ZnCu₂GeTe₂S₂ (space group P1), (100) surface plane | r2SCAN | surface formation energy 0.38 J m⁻²
intermetallic Li₅Mg₂Ag₅ (space group C2/m), (301̄) surface plane | r2SCAN | surface formation energy 0.73 J m⁻²